| Compound | Space group | Case | experiment | Theory | Remark | CBM effective mass [m_e] |
|---|---|---|---|---|---|---|
| zinc-blende indium phosphide | F-43m, #216 | +2.25% shear, axes [001] and [110] | unstrained InP (F-43m): electron mass 0.075 m_e (300 K) | HSE06 hybrid DFT | - | 0.08 |
| rhombohedral silver cyanide | R3m, #160 | +1% equibiaxial strain in (11-20), other strain components zero | - | GLLB-SC | doubtful | 0.82 |
| tetragonal ordered Sn0.125Ge0.125Si0.75 | I-4, #82 | +2.4% equibiaxial strain in (100), other strain components zero | - | r2SCAN-L | - | 0.29 |
| monoclinic ordered ZnHf0.5Zr0.5N2 | P2/m, #10 | - | - | LDA+U | doubtful | 0.45 |